Computed values

Task: estimate the r2SCAN+D3(BJ) result for GaTaO4 (C2/m) (remark: doubtful: it includes the strain energy of another functional's geometry).
Answer: formation energy from the elements -2.69 eV/atom

Task: estimate the DFT-PBEsol result for RuRh7 (Fm-3m).
Answer: formation energy from the elements 0.02 eV/atom

Task: estimate the PET-OMat-S (machine-learned potential) result for Na4CuNCl2 (Immm).
Answer: formation energy from the elements -0.96 eV/atom

Q: What does vdW-DF give for Ti5Ir4Al (P4/mmm) (remark: doubtful: it includes the strain energy of another functional's geometry)?
A: The formation energy from the elements is -0.75 eV/atom.